DFT results

We ran PBE+U on CoInFeO4 (Imma, #74) and found that its unit-cell edge length a is 6.126 Å, its unit-cell parameter b is 6.291 Å and its unit cell dimension c is 8.815 Å. When PdNi3GeSi (Pmma, #51) (P = 3 GPa) is calculated with DFT-PBE, the unit-cell edge length a is 4.980 Å, the unit-cell parameter b is 3.685 Å, the unit cell dimension c is 8.108 Å, the crystal density is 8.553 g cm⁻³, the mean NN distance is 2.380 Å and the shortest center-to-vertex distance in the Pd coordination polyhedron is 2.421 Å. We ran PBE+D3(BJ) on BiTaF8 (Cmmm) (at 1.5 GPa) and found that its unit-cell edge length a is 5.101 Å, its unit-cell parameter b is 7.160 Å, its unit cell dimension c is 7.363 Å, its crystal density is 6.692 g cm⁻³, its mean NN distance is 2.017 Å and its average nearest-neighbor distance at the 2-coordinate Bi site is 2.240 Å. We ran PBE+U on Mn7CoCr4O16 (C222, #21) and found that its unit-cell edge length a is 8.331 Å, its unit-cell parameter b is 8.951 Å and its unit cell dimension c is 8.529 Å. When SrSb2Cr2O8 (R-3, #148) is calculated with PBE+U, the unit-cell edge length a is 5.342 Å and the unit cell dimension c is 21.98 Å. When Sr2ZrRuO6 (I4/m, #87) (P = 1.5 GPa) is calculated with DFT-PBEsol, the unit-cell edge length a is 5.618 Å, the unit cell dimension c is 8.058 Å, the crystal density is 6.053 g cm⁻³, the mean NN distance is 2.105 Å, the shortest center-to-vertex distance in the Zr coordination polyhedron is 2.060 Å and the d_max from Zr to its first coordination shell is 2.061 Å. We ran DFT-r2SCAN on GaBN2 (R3m, #160) (P = 5 GPa) and found that its unit-cell edge length a is 2.872 Å, its unit cell dimension c is 14.23 Å, its crystal density is 5.318 g cm⁻³, its mean NN distance is 1.642 Å, its shortest center-to-vertex distance in the B coordination polyhedron is 1.489 Å and its d_max from B to its first coordination shell is 1.489 Å. We ran DFT-PBE on RuNi (P4/nmm, #129) and found that its unit-cell edge length a is 2.636 Å, its unit cell dimension c is 7.161 Å, its crystal density is 10.66 g cm⁻³ and its mean NN distance is 2.551 Å.